Compound & Method & Lowest Γ-point phonon frequency excluding acoustic modes (imaginary reported as negative) [cm-1] \\
\hline
antiperovskite Cr$_3$GaN & DFT (PBE) & 95.73 \\